According to r2SCAN-D4//ωB97X-D3(BJ), gaseous S3 (name: trisulfur) (remark: this method's mean absolute error is over its lab check's limit) has a vertical ionisation energy (VIE) of 9.65 eV and an EA (adiabatic) of 2.46 eV.